DFT results

vdW-DF3-opt1 gives CdSe (space group Fm-3m) a mean density of states in a window of roughly ±0.2 eV centred on E_F of 0.337 states/eV per atom and a Fermi-surface average of v_F of 4.206 10⁵ m/s.
PBE0 predicts that carborundum (space group Imm2, No. 44) (+1.5% biaxial strain parallel to (010)) has a computed band gap E_g of 1.92 eV. Experiment gives unstrained SiC (hexagonal, c = 1.5117 nm, P63mc) a band gap of 2.86 eV (300 K).
HSEsol gives BaLa2Hg3 (space group P4/mmm) (on the lattice of CaLa2Hg3) a computed band gap E_g of 0.00 eV.
r2SCAN+D3(BJ) predicts that Sn7GeAs8Se8 (space group P2, No. 3) has a computed band gap E_g of 1.54 eV.